Computed values

| compound | space group | system | method | result |
|---|---|---|---|---|
| magnesium lanthanum vanadium oxide (MgLa2VO6) | R-3 | - | DFT-HSE06 | largest spin moment on one atom 0.834 μB |
| ZnAlNO | Pmc21 | - | DFT-HSE06 | calculated smallest direct gap 3.874 eV |
| Cd3NCl2I | Pm | - | vdW-DF3-opt2 | electron effective mass 0.16 electron masses |
| InAl3P2As2 | R3m | +1% biaxial strain in the (0001) plane | GFN1-xTB (tight binding) | energy relative to the unstrained cell 1.727 meV/atom; mean in-plane stress, positive in tension 1.230 GPa |
| Ag2B | P63/mmc | - | rMS-RPBEl | density of states within about 0.2 eV of the Fermi level 0.339 states/eV per atom |
| CrLi8 intermetallic | I4/mmm | - | DFT-HSE06 | formation energy 0.06 eV per atom |
| Sc3PdAg2 | P4/mmm | - | r2SCAN+D3(BJ)-ATM | density of states within about 0.2 eV of the Fermi level 0.711 states/eV per atom |
| ordered YSn0.25Ge0.75 | Cm | - | DFT-r2SCAN | mean distance from Sn to its 9 nearest neighbours 3.036 Å; mean distance from Ge to its 9 nearest neighbours 3.016 Å |
| Zr3RhAl3Sn2 intermetallic | P-62m | - | DFT-HSE06 | calculated band gap 0.00 eV |
| hexagonal GST147 | P-3m1 | +2.4% axial strain in the [1-100] direction | DFT (LDA) | lowest optical phonon at the zone centre (negative if imaginary) 15.67 cm⁻¹ |
| palladium indium antimonide (Pd9InSb2) | P-3m1 | shear strain of +2.25% between the [0001] and [1-100] directions | DFT-PBEsol | lowest optical phonon at the zone centre (negative if imaginary) 28.00 cm⁻¹ |
| Ti2WNi intermetallic | P4/mmm | - | DFT-HSE06 | volume 14.7 Å³ per atom |